1. gas-phase ion-pair formation e⁻ + WOCl4(OMe2) → WCl4(OMe2)⁺ + O⁻ + e⁻: ωB97M-V//ωB97X-D3(BJ) (remark: not checked against measurements) thermochemical threshold E_th(0 K) 11.82 eV
2. gas-phase ion-pair formation e⁻ + 4-MeOC6H4NH2 → C6H6NO⁺ (SMILES Nc1ccc([O])cc1) + CH3⁻ + e⁻, parent molecule: 4-methoxyaniline: B2GP-PLYP-D3(BJ)//ωB97X-D3(BJ) (remark: not checked against measurements) thermochemical threshold E_th(0 K) 9.43 eV
3. the gas-phase dissociative ionization e⁻ + Ga(OAc)3 → Ga(OAc)2 + OAc⁺ (rearranged) + 2 e⁻: PBE0-D3(BJ)//ωB97X-D3(BJ) (remark: not checked against measurements) thermochemical threshold E_th(0 K) 12.23 eV
4. loss of I⁻ from IrO₂I₂ on gas-phase electron attachment to leave neutral IrO₂I: r2SCAN-D4//ωB97X-D3(BJ) (remark: not checked against measurements) thermochemical threshold E_th(0 K) -2.14 eV
5. gas-phase dissociative electron attachment e⁻ + SiCpF3 → SiF3⁻ + Cp: B2GP-PLYP-D3(BJ)//ωB97X-D3(BJ) (remark: not checked against measurements) thermochemical threshold E_th(0 K) 1.17 eV
6. gas-phase NCO⁺ formation via e⁻ + AlCl(NCO) → AlCl + NCO⁺ + 2e⁻: B2GP-PLYP-D3(BJ)//ωB97X-D3(BJ) (remark: not checked against measurements) thermochemical threshold E_th(0 K) 15.01 eV
7. loss of H⁻ from SiH₂(C₂H₄) on gas-phase electron attachment to leave neutral SiH(C₂H₄): PBE0-D3(BJ)//ωB97X-D3(BJ) (remark: not checked against measurements) thermochemical threshold E_th(0 K) 3.14 eV
8. the gas-phase dissociative electron attachment e⁻ + Mo(O)MeCl → MoOCl + CH3⁻: PBE0-D3(BJ)//ωB97X-D3(BJ) (remark: not checked against measurements) thermochemical threshold E_th(0 K) 2.84 eV
9. dissociative electron attachment to gas-phase PbI₃ yielding PbI₂⁻ + I: CCSD(T)//ωB97X-D3(BJ) (remark: not checked against measurements) thermochemical threshold E_th(0 K) -1.48 eV
10. gas-phase ion-pair formation e⁻ + SiCl3(NEt2) → SiCl2(NEt2)⁺ + Cl⁻ + e⁻: B2GP-PLYP-D3(BJ)//ωB97X-D3(BJ) (remark: not checked against measurements) thermochemical threshold E_th(0 K) 7.61 eV
11. dissociative electron attachment to gas-phase SiF(OH) yielding Si(OH)⁻ + F: PBE0-D3(BJ)//ωB97X-D3(BJ) (remark: not checked against measurements) thermochemical threshold E_th(0 K) 5.80 eV
12. gas-phase dissociative electron attachment e⁻ + Sn(OH)(dmap) → Sn(OH) + dmap⁻, dmap: 1-dimethylamino-2-propoxo: B2GP-PLYP-D3(BJ)//ωB97X-D3(BJ) (remark: not checked against measurements) thermochemical threshold E_th(0 K) 2.49 eV
13. gas-phase ion-pair dissociation e⁻ + SiH(NH₂)₃ → Si(NH₂)₃⁺ + H⁻ + e⁻: r2SCAN-D4//ωB97X-D3(BJ) (remark: not checked against measurements) thermochemical threshold E_th(0 K) 8.61 eV
14. gas-phase DEA pathway of InCl₃(CO) with InCl₃⁻ as the ionic fragment and CO as the neutral fragment: CCSD(T)//ωB97X-D3(BJ) (remark: not checked against measurements) thermochemical threshold E_th(0 K) -2.06 eV
15. gas-phase electron-impact dissociative ionization Ga(GeH₃)Cl₂ + e⁻ → Ga(GeH₃)Cl⁺ (rearranged) + Cl + 2e⁻: r2SCAN-D4//ωB97X-D3(BJ) (remark: not checked against measurements) thermochemical threshold E_th(0 K) 10.84 eV
16. dissociative ionization of gas-phase CF₃CH=CHF by electron impact to give H⁺ + CF₃CCHF + 2e⁻, parent molecule: (E)-1,3,3,3-tetrafluoropropene: PBE0-D3(BJ)//ωB97X-D3(BJ) thermochemical threshold E_th(0 K) 18.46 eV
17. loss of O⁻ from SO₃ on gas-phase electron attachment to leave neutral SO₂: r2SCAN-D4//ωB97X-D3(BJ) (remark: not checked against measurements) thermochemical threshold E_th(0 K) 2.24 eV
18. SiF(OH) + O⁺ + 2e⁻ channel in the electron ionization of gas-phase SiOF(OH): r2SCAN-D4//ωB97X-D3(BJ) (remark: not checked against measurements) thermochemical threshold E_th(0 K) 19.34 eV
19. gas-phase dissociative electron attachment e⁻ + MgCl(OEt) → Mg(OEt) + Cl⁻: CCSD(T)//ωB97X-D3(BJ) (remark: not checked against measurements) thermochemical threshold E_th(0 K) 1.27 eV
20. gas-phase dissociative ionization e⁻ + Co(allyl)(CO) → Co(CO)⁺ + allyl + 2 e⁻: r2SCAN-D4//ωB97X-D3(BJ) (remark: not checked against measurements) thermochemical threshold E_th(0 K) 9.97 eV
21. SnH(C₂H₄)⁺ + H + 2e⁻ channel in electron ionization of gaseous SnH₂(C₂H₄): r2SCAN-D4//ωB97X-D3(BJ) (remark: not checked against measurements) thermochemical threshold E_th(0 K) 9.26 eV
22. dissociative electron attachment to gas-phase HfCl₂I yielding HfCl₂⁻ + I: PBE0-D3(BJ)//ωB97X-D3(BJ) (remark: not checked against measurements; includes a large, rough spin-orbit shift) thermochemical threshold E_th(0 K) 2.48 eV
23. gas-phase DEA pathway of FeF₂(CO) with FeF₂⁻ as the ionic fragment and CO as the neutral fragment: CCSD(T)//ωB97X-D3(BJ) (remark: not checked against measurements; spin-contaminated) thermochemical threshold E_th(0 K) -0.93 eV
24. gas-phase CF₃⁺ formation via e⁻ + SnH(CF₃) → SnH + CF₃⁺ + 2e⁻: PBE0-D3(BJ)//ωB97X-D3(BJ) (remark: not checked against measurements) thermochemical threshold E_th(0 K) 11.30 eV
25. gas-phase dissociative electron attachment e⁻ + Cu(OtBu) → Cu + OtBu⁻: r2SCAN-D4//ωB97X-D3(BJ) (remark: not checked against measurements) thermochemical threshold E_th(0 K) 0.94 eV
26. gas-phase dissociative ionization e⁻ + InMe(NMe3) → InMe + NMe3⁺ + 2 e⁻: PBE0-D3(BJ)//ωB97X-D3(BJ) (remark: not checked against measurements) thermochemical threshold E_th(0 K) 8.03 eV
27. gas-phase dissociative electron attachment e⁻ + InH2Ph → InHPh + H⁻: r2SCAN-D4//ωB97X-D3(BJ) (remark: not checked against measurements) thermochemical threshold E_th(0 K) 2.25 eV
28. gas-phase dissociative ionization e⁻ + HfCp(OH) → Hf(OH) + Cp⁺ + 2 e⁻: PBE0-D3(BJ)//ωB97X-D3(BJ) (remark: not checked against measurements) thermochemical threshold E_th(0 K) 12.57 eV
29. HfClBr₂⁺ + Br + 2e⁻ channel in electron ionization of gaseous HfClBr₃: PBE0-D3(BJ)//ωB97X-D3(BJ) (remark: not checked against measurements) thermochemical threshold E_th(0 K) 12.12 eV
30. gas-phase dissociative electron attachment e⁻ + MoO(Me-amd) → Mo(Me-amd) + O⁻, Me-amd: N,N'-dimethylacetamidinato: r2SCAN-D4//ωB97X-D3(BJ) (remark: not checked against measurements) thermochemical threshold E_th(0 K) 5.75 eV
31. dissociative electron attachment to gas-phase VCl₃(SH) yielding VCl₂(SH)⁻ + Cl: B2GP-PLYP-D3(BJ)//ωB97X-D3(BJ) (remark: not checked against measurements) thermochemical threshold E_th(0 K) 0.92 eV
32. the gas-phase dissociative ionization e⁻ + MnH(CO)5 → Mn(CO)5 + H⁺ + 2 e⁻: ωB97M-V//ωB97X-D3(BJ) (remark: not checked against measurements) thermochemical threshold E_th(0 K) 16.33 eV